DFT results

FeNi$_2$Ta (Amm2, No. 38) by r²SCAN → lattice constant a 4.248 Å, lattice constant b 5.106 Å, lattice constant c 9.039 Å, density 12.00 g/cm³, mean distance to the nearest neighbour 2.496 Å, shortest distance from Ni to another atom 2.470 Å
Cd3Be5S4Se4 (P3m1), at 8 GPa by HSE06 → lattice constant a 3.615 Å, lattice constant c 25.09 Å, density 4.833 g/cm³, mean distance to the nearest neighbour 2.195 Å, shortest distance from Be to its first shell of neighbours 2.014 Å, longest distance from Be to its first shell of neighbours 2.203 Å
pyrochlore-type lanthanum zirconate, (111) plane strained biaxially by -1.2% by HSE06 → lattice constant a 10.73 Å, density 6.157 g/cm³, mean distance to the nearest neighbour 2.150 Å, shortest distance from La to its first shell of neighbours 2.318 Å, longest distance from La to its first shell of neighbours 2.648 Å, strain normal to the (111) plane 0.881 % [experimental value: unstrained La2Zr2O7 (Fd-3m): a = 10.793 Å (298 K), density = 5940 kg/m³]
Rb2SrSn2S4 (C2/m), +2% biaxial strain in the (001) plane by HSE06 → lattice constant a 18.21 Å, lattice constant b 4.215 Å, lattice constant c 8.358 Å, density 3.605 g/cm³, mean distance to the nearest neighbour 2.763 Å, shortest distance from S to its first shell of neighbours 2.502 Å
PSe$_2$Sn$_2$ (R-3m, No. 166), under uniaxial strain of +0.8% in the [11-20] direction by r2SCAN+D3(BJ) → lattice constant a 3.870 Å, lattice constant c 28.03 Å, density 5.814 g/cm³, mean distance to the nearest neighbour 2.718 Å, shortest distance from Sn to its first shell of neighbours 2.709 Å, longest distance from Sn to its first shell of neighbours 2.765 Å
CaH$_6$IrNa (P4/nmm, No. 129) by HSE06 → lattice constant a 5.144 Å, lattice constant c 7.241 Å, density 4.530 g/cm³, mean distance to the nearest neighbour 1.865 Å, shortest distance from Ca to its first shell of neighbours 2.523 Å, longest distance from Ca to its first shell of neighbours 2.572 Å
In$_2$Nb$_3$Zn (P4/mmm, No. 123), at 12 GPa by r²SCAN → lattice constant a 2.862 Å, lattice constant c 12.43 Å, density 9.359 g/cm³, mean distance to the nearest neighbour 2.794 Å, shortest distance from Zn to its first shell of neighbours 2.726 Å, longest distance from Zn to its first shell of neighbours 2.862 Å
GaInSSe (R3m, No. 160), (0001) plane strained biaxially by +1.6% by HSE06+D3 → lattice constant a 3.861 Å, lattice constant c 49.18 Å, density 4.639 g/cm³, mean distance to the nearest neighbour 2.506 Å, shortest distance from Ga to its first shell of neighbours 2.419 Å, longest distance from Ga to its first shell of neighbours 2.632 Å
Co$_3$Ni (P-6m2, No. 187) by PBEsol → lattice constant a 2.454 Å, lattice constant c 7.946 Å, density 9.436 g/cm³, mean distance to the nearest neighbour 2.435 Å
Ca2Co2SiN (Immm) by r²SCAN → lattice constant a 3.731 Å, lattice constant b 6.020 Å, lattice constant c 8.801 Å, density 4.034 g/cm³, mean distance to the nearest neighbour 2.078 Å, shortest distance from Si to its first shell of neighbours 2.254 Å
NbTa$_2$W$_8$ (C2/m, No. 12), at 6 GPa by r²SCAN → lattice constant a 16.23 Å, lattice constant b 3.174 Å, lattice constant c 7.125 Å, density 18.06 g/cm³, mean distance to the nearest neighbour 2.739 Å, shortest distance from W to its first shell of neighbours 2.732 Å
CoNi$_5$S$_8$ (F-43m, No. 216) by r²SCAN → lattice constant a 9.353 Å, density 4.942 g/cm³, mean distance to the nearest neighbour 2.177 Å, shortest distance from S to its first shell of neighbours 2.127 Å, longest distance from S to its first shell of neighbours 2.279 Å
AsTe (Fm-3m) by r²SCAN → lattice constant a 5.903 Å, density 6.538 g/cm³, mean distance to the nearest neighbour 2.952 Å, shortest distance from As to its first shell of neighbours 2.952 Å, longest distance from As to its first shell of neighbours 2.952 Å
Ag$_4$O$_5$W (I4/m, No. 87), (001) plane strained biaxially by -2% by r²SCAN → lattice constant a 8.336 Å, lattice constant c 3.856 Å, density 8.618 g/cm³, mean distance to the nearest neighbour 2.069 Å, shortest distance from O to its first shell of neighbours 1.923 Å, longest distance from O to its first shell of neighbours 1.928 Å
spinel cadmium indate (Fd-3m, No. 227), at 12 GPa by HSE06 → lattice constant a 9.000 Å, density 7.398 g/cm³, mean distance to the nearest neighbour 2.143 Å, shortest distance from O to its first shell of neighbours 2.143 Å, longest distance from O to its first shell of neighbours 2.144 Å, change in volume -6.684 % [experimental value: CdIn2O4 (spinel, Fd-3m) at ambient pressure: a = 9.167 Å, density = 6.92 g/cm³ (powder)]
KNaO$_6$Ta$_2$ (Amm2, No. 38), (001) plane strained biaxially by +4.5% by PBEsol → lattice constant a 8.294 Å, lattice constant b 5.867 Å, lattice constant c 5.444 Å, density 6.519 g/cm³, mean distance to the nearest neighbour 2.152 Å, shortest distance from K to its first shell of neighbours 2.718 Å